{"compound": "tetragonal TiGeO4", "space_group": "No. 113", "system": "2 + 2 superlattice", "method": "DFT (PBEsol)", "remark": "doubtful: two programs disagree under PBEsol", "refractive index at a wavelength of 589 nm": 2.696, "k (193 nm)": 1.037}
{"compound": "orthorhombic CoPdSi2", "space_group": "No. 31", "system": "2 + 2 superlattice", "method": "r2SCAN meta-GGA", "formation enthalpy [eV per atom]": -0.45}
{"compound": "cubic LiAu2", "space_group": "No. 227", "method": "r2SCAN meta-GGA", "mass density [g/cm^3]": 11.57, "nearest-neighbor distance averaged over all atoms [Å]": 2.887, "a [Å]": 7.721, "average bond length from Au to its 6 closest atoms [Å]": 2.730}
{"compound": "tetragonal MnCuCo4Sn2", "space_group": "No. 123", "system": "2 + 2 superlattice", "method": "HSE06 hybrid DFT", "remark": "doubtful: it relaxed to a cell whose proportions differ from the given one's by over 8%", "computed bandgap [eV]": 0.00}
{"compound": "tetragonal TiNbAl2", "space_group": "No. 123", "system": "3 + 3 superlattice", "method": "HSE06 hybrid DFT", "single-crystal elastic constant C11 [GPa]": 301.5, "single-crystal elastic constant C12 [GPa]": 46.95, "single-crystal elastic constant C13 [GPa]": 86.41, "single-crystal elastic constant C33 [GPa]": 218.5, "single-crystal elastic constant C44 [GPa]": 121.6}
{"compound": "orthorhombic Cu4Ge2Se3S3", "space_group": "No. 25", "system": "1 + 1 superlattice", "method": "PET-OMAD-S (machine-learned potential)", "bulk modulus [GPa]": 74}
{"compound": "trigonal Hg4SeTe3", "space_group": "No. 156", "method": "Stillinger-Weber (force field)", "single-crystal elastic constant C44 [GPa]": 13.72, "highest Γ-point phonon frequency of the simulation cell [cm⁻¹]": 202.3, "Poisson's ratio (Hill)": 0.346, "longitudinal wave speed cL in a polycrystal [km s⁻¹]": 2.820, "aggregate shear-wave velocity VS [km s⁻¹]": 1.369, "elastic-constant Debye temperature TD [K]": 143.8}
{"compound": "tetragonal Y2MoO2", "space_group": "No. 139", "method": "r2SCAN meta-GGA", "VRH shear modulus G [GPa]": 40.74, "modulus of elasticity (Hill average) [GPa]": 104.9, "single-crystal elastic constant C11 [GPa]": 149.2, "single-crystal elastic constant C12 [GPa]": 82.13, "single-crystal elastic constant C13 [GPa]": 48.45, "single-crystal elastic constant C33 [GPa]": 106.7}
{"compound": "tetragonal NiAgIn4", "space_group": "No. 125", "system": "1 + 1 superlattice", "method": "HSE06 hybrid DFT", "remark": "doubtful: it includes the strain energy of another functional's geometry", "formation enthalpy [eV per atom]": -0.10}
{"compound": "rhombohedral ZrWSe4", "space_group": "No. 160", "system": "1 + 1 superlattice", "method": "HISS", "computed bandgap [eV]": 0.00}
{"compound": "orthorhombic SrCaGe2O6", "space_group": "No. 51", "system": "2 + 2 superlattice", "method": "HSE06 hybrid DFT", "mass density [g/cm^3]": 5.746, "nearest-neighbor distance averaged over all atoms [Å]": 2.029, "a [Å]": 5.326, "b lattice parameter [Å]": 3.764, "c-axis length [Å]": 10.64, "average bond length from Ca to its 12 closest atoms [Å]": 2.645}
{"compound": "tetragonal Ti4Ag", "space_group": "No. 139", "method": "EAM (force field)", "cell volume per atom [Å^3/atom]": 17.9}